HSE06 hybrid DFT gives triclinic Ge4RuP4 [P1, #1] (-3% biaxial strain in the (001) plane) a d_max from P to its first coordination shell of 2.372 Å and a strain perpendicular to the (001) plane of 2.045 %.
WC predicts that cubic NiAlGe [F-43m, #216] (+0.8% uniaxial strain along [110]) has an average DOS within approximately ±0.2 eV of the Fermi level of 0.344 states/eV per atom and a mean Fermi velocity ⟨vF⟩ of 8.844 10⁵ m/s.
r2SCAN+SOC gives SrCaAuAg [Amm2] a heat of formation of -0.6 eV/atom.
r2SCAN meta-GGA predicts that trigonal LaYZn2In2 [P-3m1, #164] has a softest optical mode frequency at q = 0 (negative if unstable) of -73.67 cm^-1.
GGA-PBEsol predicts that monoclinic La2ZnHgHf2As6 [Pm, #6] has a heat of formation of -0.9 eV/atom.
HSE06 hybrid DFT predicts that cubic Nb4Rh4BiSb3 [P-43m, #215] has an average DOS within approximately ±0.4 eV of the Fermi level of 0.465 states/eV per atom, a spin polarization around the Fermi energy of 73.13 %, a largest single-site spin moment (m_max) of 1.077 μ_B and an alloy formation enthalpy from the F-43m parent compounds NbRhSb and NbRhBi of -18.61 meV atom⁻¹.
r2SCAN0 gives delafossite AgAlO2 [R-3m, #166] (+1.6% biaxial strain in the (0001) plane, other dimensions held) a calculated lowest direct band-gap energy E_dir of 5.265 eV.
AK13 predicts that cubic Tl2SCl6 [Fm-3m, #225] (on the lattice of Cs2SCl6) has an average high-frequency dielectric constant of 3.292, a n_avg (long-wavelength limit, mean over directions) of 1.814 and a ne − no of 0.000.
PBEsol+DMFT predicts that NbNiCo4 [F-43m] (on the lattice of NbRhCo4) has a largest persistent d-electron local moment in the paramagnet of 0.507 μ_B, a maximum equal-time d-shell moment of 1.756 μ_B and an effective mass enhancement of 1.891.
r2SCAN+SOC predicts that tetragonal Ti2MoZn3 [P4/mmm, #123] has an average DOS within approximately ±0.2 eV of the Fermi level of 0.768 states/eV per atom.
r2SCAN+rVV10+SOC gives Mg2Zr2Al [I4/mmm] a heat of formation of -0.2 eV/atom.
GGA-PBEsol gives Mg2CdZn2Se5 [I-4m2] a cell volume per atom of 25 Å3/atom.